Simulation summary

According to PBEsol+DMFT, substitutional Pt on the Ni site (Pt_Ni) in half-Heusler ZrNiBi (1 in 8) has a largest lasting moment of a d shell in the paramagnet of 0.038 μB and a largest instantaneous moment of a d shell of 0.974 μB.
At the PBEsol+DMFT level, a (10-10)-oriented slab of Ti6SnSb2 (about 12 Å thick (on the ordered crystal's own axes), with Zr for the outermost Ti) shows a largest lasting moment of a d shell in the paramagnet of 0.413 μB, a largest instantaneous moment of a d shell of 1.712 μB and a mass enhancement of the quasiparticles of 1.226.
At the PBEsol+DMFT level, a (10-10)-oriented slab of TaCrGe (about 12 Å thick (on the ordered crystal's own axes)) shows a largest lasting moment of a d shell in the paramagnet of 2.308 μB and a largest instantaneous moment of a d shell of 2.934 μB.
According to PBEsol+DMFT, ScCrS3 in No. 148 has a largest lasting moment of a d shell in the paramagnet of 3.089 μB and a largest instantaneous moment of a d shell of 3.303 μB.
According to PBEsol+DMFT, a neutral Cr vacancy (V_Cr) in Cr2TiO4 in No. 70 (28-atom cell) has a largest lasting moment of a d shell in the paramagnet of 3.867 μB and a largest instantaneous moment of a d shell of 3.932 μB.
According to PBEsol+DMFT, Cu substituting for Ru in Sc3Ru3BP2 in P-62m (16.7% Cu) has a largest lasting moment of a d shell in the paramagnet of 0.117 μB and a largest instantaneous moment of a d shell of 1.482 μB.
According to PBEsol+DMFT, LaBiRu2O6 in No. 44 has a largest lasting moment of a d shell in the paramagnet of 0.669 μB and a largest instantaneous moment of a d shell of 1.386 μB.
At the PBEsol+DMFT level, Ni5Cu in No. 123 shows a largest lasting moment of a d shell in the paramagnet of 0.324 μB, a largest instantaneous moment of a d shell of 1.042 μB and a mass enhancement of the quasiparticles of 2.234.
According to PBEsol+DMFT, VCrPd6 in P4/mmm has a largest lasting moment of a d shell in the paramagnet of 4.127 μB and a largest instantaneous moment of a d shell of 4.251 μB.
At the PBEsol+DMFT level, the (001) surface plane of Ni2SnSb in No. 59 (13.5 Å film) shows a largest lasting moment of a d shell in the paramagnet of 0.065 μB, a largest instantaneous moment of a d shell of 0.965 μB and a mass enhancement of the quasiparticles of 1.217.
At the PBEsol+DMFT level, the (100) surface plane of TiCrN in No. 129 (5.9 Å film) shows a largest lasting moment of a d shell in the paramagnet of 1.640 μB, a largest instantaneous moment of a d shell of 2.584 μB and a mass enhancement of the quasiparticles of 2.151.
According to PBEsol+DMFT, Mn7P4 in No. 187 has a largest lasting moment of a d shell in the paramagnet of 3.671 μB and a largest instantaneous moment of a d shell of 3.804 μB.
According to PBEsol+DMFT, a neutral Ni vacancy (V_Ni) in Ta2Pd9Ni in No. 123 (48-atom cell) has a largest lasting moment of a d shell in the paramagnet of 0.892 μB and a largest instantaneous moment of a d shell of 1.038 μB.
At the PBEsol+DMFT level, the (110) surface plane of MnAuAg in No. 107 (4.7 Å film) shows a largest lasting moment of a d shell in the paramagnet of 4.019 μB and a largest instantaneous moment of a d shell of 4.077 μB.
According to PBEsol+DMFT, V7Rh in No. 139 has a largest lasting moment of a d shell in the paramagnet of 0.292 μB, a largest instantaneous moment of a d shell of 1.914 μB and a mass enhancement of the quasiparticles of 1.278.
At the PBEsol+DMFT level, IrRh2Al8 in No. 1 shows a largest lasting moment of a d shell in the paramagnet of 0.051 μB and a largest instantaneous moment of a d shell of 1.104 μB.
At the PBEsol+DMFT level, a neutral Cu antisite on the Cr site (Cu_Cr) in CuZnCr4S8 in No. 119 (28-atom cell) shows a largest lasting moment of a d shell in the paramagnet of 2.985 μB and a largest instantaneous moment of a d shell of 3.236 μB.
According to PBEsol+DMFT, NbPtS4 in No. 164 has a largest lasting moment of a d shell in the paramagnet of 0.198 μB and a largest instantaneous moment of a d shell of 1.682 μB.
At the PBEsol+DMFT level, the (001) surface of PtNiSi in P4/nmm (12.0 Å film) shows a largest lasting moment of a d shell in the paramagnet of 0.026 μB, a largest instantaneous moment of a d shell of 0.964 μB and a mass enhancement of the quasiparticles of 1.140.
According to PBEsol+DMFT, NbWV2S5Te3 in No. 6 has a largest lasting moment of a d shell in the paramagnet of 0.809 μB, a largest instantaneous moment of a d shell of 1.949 μB and a mass enhancement of the quasiparticles of 1.425.
At the PBEsol+DMFT level, the (001) surface of Ti2NiAs in P21/m (13.1 Å film) shows a largest lasting moment of a d shell in the paramagnet of 0.347 μB, a largest instantaneous moment of a d shell of 1.679 μB and a mass enhancement of the quasiparticles of 1.289.
According to PBEsol+DMFT, NbIr in No. 123 has a largest lasting moment of a d shell in the paramagnet of 0.112 μB and a largest instantaneous moment of a d shell of 1.714 μB.
According to PBEsol+DMFT, K2CuAuCl2Br4 in No. 139 has a largest lasting moment of a d shell in the paramagnet of 0.000 μB and a largest instantaneous moment of a d shell of 0.261 μB.
According to PBEsol+DMFT, the (100) surface plane of RbMnSe2 in No. 119 (3.9 Å film) has a largest lasting moment of a d shell in the paramagnet of 3.896 μB and a largest instantaneous moment of a d shell of 4.019 μB.